First-principles data

Within Boltzmann equation in r2SCAN, ZnSiAsP (Cc, No. 9) (temperature: 300) is found to have an orientationally averaged κ_lat at room temperature from r2SCAN of 22.49 W/mK, a r2SCAN BTE phonon thermal conductivity κ_ph in the direction of poorest heat conduction at room temperature of 20.77 W/mK, a κ_L anisotropy (max/min) at room temperature from the r²SCAN phonon BTE of 1.20, an average frequency-normalised phonon linewidth at room temperature (Boltzmann transport, r2SCAN) of 0.70 % and a coherence fraction κ_C/(κ_P + κ_C) at room temperature from r2SCAN BTE calculations of 0.29 %.

Cu2GaBS4 (I-42m) (temperature: 300) was studied in Boltzmann equation in r2SCAN, where its orientationally averaged κ_lat at room temperature from r2SCAN equals 8.26 W/mK, its r2SCAN BTE phonon thermal conductivity κ_ph in the direction of poorest heat conduction at room temperature equals 6.71 W/mK, its κ_L anisotropy (max/min) at room temperature from the r²SCAN phonon BTE equals 1.35, its average frequency-normalised phonon linewidth at room temperature (Boltzmann transport, r2SCAN) equals 1.75 % and its coherence fraction κ_C/(κ_P + κ_C) at room temperature from r2SCAN BTE calculations equals 1.91 %.

Within Boltzmann equation in r2SCAN, ordered In0.75Al0.25N (Pmn21, No. 31) (temperature: 300) is found to have an orientationally averaged κ_lat at room temperature from r2SCAN of 49.75 W/mK, a r2SCAN BTE phonon thermal conductivity κ_ph in the direction of poorest heat conduction at room temperature of 44.16 W/mK, a κ_L anisotropy (max/min) at room temperature from the r²SCAN phonon BTE of 1.25, an average frequency-normalised phonon linewidth at room temperature (Boltzmann transport, r2SCAN) of 0.41 % and a coherence fraction κ_C/(κ_P + κ_C) at room temperature from r2SCAN BTE calculations of 0.21 %.

MgHgSe2 (I-42d) (temperature: 300) was studied in Boltzmann equation in r2SCAN, where its orientationally averaged κ_lat at room temperature from r2SCAN equals 0.747 W/mK, its r2SCAN BTE phonon thermal conductivity κ_ph in the direction of poorest heat conduction at room temperature equals 0.71 W/mK, its κ_L anisotropy (max/min) at room temperature from the r²SCAN phonon BTE equals 1.17, its average frequency-normalised phonon linewidth at room temperature (Boltzmann transport, r2SCAN) equals 5.36 % and its coherence fraction κ_C/(κ_P + κ_C) at room temperature from r2SCAN BTE calculations equals 14.86 %.

Within Boltzmann equation in r2SCAN, Ga2SiO5 (Pnnm, No. 58) (temperature: 300) is found to have an orientationally averaged κ_lat at room temperature from r2SCAN of 5.39 W/mK, a r2SCAN BTE phonon thermal conductivity κ_ph in the direction of poorest heat conduction at room temperature of 3.94 W/mK, a κ_L anisotropy (max/min) at room temperature from the r²SCAN phonon BTE of 1.57, an average frequency-normalised phonon linewidth at room temperature (Boltzmann transport, r2SCAN) of 2.86 % and a coherence fraction κ_C/(κ_P + κ_C) at room temperature from r2SCAN BTE calculations of 9.85 %.

calcium indate (Pnma, No. 62) (temperature: 300) was studied in Boltzmann equation in r2SCAN, where its orientationally averaged κ_lat at room temperature from r2SCAN equals 3.46 W/mK, its r2SCAN BTE phonon thermal conductivity κ_ph in the direction of poorest heat conduction at room temperature equals 2.27 W/mK, its κ_L anisotropy (max/min) at room temperature from the r²SCAN phonon BTE equals 2.50, its average frequency-normalised phonon linewidth at room temperature (Boltzmann transport, r2SCAN) equals 3.36 % and its coherence fraction κ_C/(κ_P + κ_C) at room temperature from r2SCAN BTE calculations equals 14.20 %.

Ga2AlN3 (Cmc21, No. 36) (temperature: 300) was studied in Boltzmann equation in r2SCAN, where its orientationally averaged κ_lat at room temperature from r2SCAN equals 119.51 W/mK, its r2SCAN BTE phonon thermal conductivity κ_ph in the direction of poorest heat conduction at room temperature equals 112.59 W/mK, its κ_L anisotropy (max/min) at room temperature from the r²SCAN phonon BTE equals 1.13, its mode-averaged phonon linewidth normalized by frequency at room temperature with the r2SCAN meta-GGA equals 0.3 % and its coherence fraction κ_C/(κ_P + κ_C) at room temperature from r2SCAN BTE calculations equals 0.00 %.

Ba3Ta6Si4O26 (P-62m, No. 189) (temperature: 300) was studied in Boltzmann equation in r2SCAN, where its orientationally averaged κ_lat at room temperature from r2SCAN equals 3.46 W/mK, its average frequency-normalised phonon linewidth at room temperature (Boltzmann transport, r2SCAN) equals 2.33 % and its coherence fraction κ_C/(κ_P + κ_C) at room temperature from r2SCAN BTE calculations equals 16.12 %.

Within Boltzmann equation in r2SCAN, CaNb2O4 (Pbcn, No. 60) (temperature: 300) is found to have an orientationally averaged κ_lat at room temperature from r2SCAN of 15.12 W/mK, a r2SCAN BTE phonon thermal conductivity κ_ph in the direction of poorest heat conduction at room temperature of 4.49 W/mK, a κ_L anisotropy (max/min) at room temperature from the r²SCAN phonon BTE of 4.90, an average frequency-normalised phonon linewidth at room temperature (Boltzmann transport, r2SCAN) of 0.66 % and a coherence fraction κ_C/(κ_P + κ_C) at room temperature from r2SCAN BTE calculations of 2.25 %.

Ni3Ga7 (Im-3m) (temperature: 300) was studied in Boltzmann equation in r2SCAN (remark: without scattering by electrons; metallic, and in good metals electrons carry most of the heat; the lattice part leaves out scattering by electrons, so may be too high), where its orientationally averaged κ_lat at room temperature from r2SCAN equals 2.8 W/mK, its r2SCAN BTE phonon thermal conductivity κ_ph in the direction of poorest heat conduction at room temperature equals 2.76 W/mK and its κ_L anisotropy (max/min) at room temperature from the r²SCAN phonon BTE equals 1.00.

Within Boltzmann equation in r2SCAN, La2ZrO5 (Pnma, No. 62) (temperature: 300) is found to have an orientationally averaged κ_lat at room temperature from r2SCAN of 4.84 W/mK, a r2SCAN BTE phonon thermal conductivity κ_ph in the direction of poorest heat conduction at room temperature of 3.60 W/mK, a κ_L anisotropy (max/min) at room temperature from the r²SCAN phonon BTE of 2.03, an average frequency-normalised phonon linewidth at room temperature (Boltzmann transport, r2SCAN) of 2.42 % and a coherence fraction κ_C/(κ_P + κ_C) at room temperature from r2SCAN BTE calculations of 9.41 %.

Within Boltzmann equation in r2SCAN, TiSnO4 (P-421m, No. 113) (temperature: 300) is found to have an orientationally averaged κ_lat at room temperature from r2SCAN of 7.74 W/mK, a r2SCAN BTE phonon thermal conductivity κ_ph in the direction of poorest heat conduction at room temperature of 7.32 W/mK, a κ_L anisotropy (max/min) at room temperature from the r²SCAN phonon BTE of 1.09, an average frequency-normalised phonon linewidth at room temperature (Boltzmann transport, r2SCAN) of 3.42 % and a coherence fraction κ_C/(κ_P + κ_C) at room temperature from r2SCAN BTE calculations of 8.93 %.

Within Boltzmann equation in r2SCAN, Sc2MoO6 (P321, No. 150) (temperature: 300) is found to have an orientationally averaged κ_lat at room temperature from r2SCAN of 3.05 W/mK, a r2SCAN BTE phonon thermal conductivity κ_ph in the direction of poorest heat conduction at room temperature of 2.90 W/mK, a κ_L anisotropy (max/min) at room temperature from the r²SCAN phonon BTE of 1.16, a mode-averaged phonon linewidth normalized by frequency at room temperature with the r2SCAN meta-GGA of 3.8 % and a coherence fraction κ_C/(κ_P + κ_C) at room temperature from r2SCAN BTE calculations of 24.84 %.

Within Boltzmann equation in r2SCAN, Mo3N2 (C2/m, No. 12) (temperature: 300) (remark: without scattering by electrons; metallic, and in good metals electrons carry most of the heat; the lattice part leaves out scattering by electrons, so may be too high) is found to have an orientationally averaged κ_lat at room temperature from r2SCAN of 18.5 W/mK, a r2SCAN BTE phonon thermal conductivity κ_ph in the direction of poorest heat conduction at room temperature of 17.48 W/mK and a κ_L anisotropy (max/min) at room temperature from the r²SCAN phonon BTE of 1.12.

HgGa4As4S (Cm, No. 8) (temperature: 300) was studied in Boltzmann equation in r2SCAN, where its orientationally averaged κ_lat at room temperature from r2SCAN equals 4.14 W/mK, its r2SCAN BTE phonon thermal conductivity κ_ph in the direction of poorest heat conduction at room temperature equals 2.83 W/mK, its κ_L anisotropy (max/min) at room temperature from the r²SCAN phonon BTE equals 2.06, its average frequency-normalised phonon linewidth at room temperature (Boltzmann transport, r2SCAN) equals 1.50 % and its coherence fraction κ_C/(κ_P + κ_C) at room temperature from r2SCAN BTE calculations equals 3.00 %.

Within Boltzmann equation in r2SCAN, Sc4Cr2O9 (P-3c1, No. 165) (temperature: 300) (remark: without scattering by spins) is found to have an orientationally averaged κ_lat at room temperature from r2SCAN of 13.67 W/mK, a r2SCAN BTE phonon thermal conductivity κ_ph in the direction of poorest heat conduction at room temperature of 13.49 W/mK and a κ_L anisotropy (max/min) at room temperature from the r²SCAN phonon BTE of 1.04.